Simulation summary

Within r²SCAN, wurtzite aluminium antimonide (21$\bar{3}$0) (P6$_3$mc, No. 186) is found to have a surface energy per unit area of 0.59 J m-2.